PBEsol predicts that the (11-20) facet of rhombohedral GdTlSe₂ (R-3m) (4.1 Å film) has an E_surf of 0.49 J/m².